* Lu7Y8RuO16(O2)8 (Cm): r²SCAN shear elastic modulus 68 GPa, Young's modulus (Y) 179 GPa
* NaZr2AsTe2 (R-3m): LDA shear elastic modulus 33 GPa, Young's modulus (Y) 85 GPa